missing oxygen atom with 2 added hydrogen atoms near the GaN(0001)/Al₂O₃ interface, Al₂O₃/GaN interface #1 (Ga-polar, (0001)), 0.8 Å on the amorphous Al₂O₃ side | HISS (remark: one site in one model; a lower structure may be missing; not checked against measurements) | energy change upon passivation, with atoms supplied by or released as H₂ molecules and the Fermi energy at the center of the GaN bandgap (negative when exothermic): -0.71 eV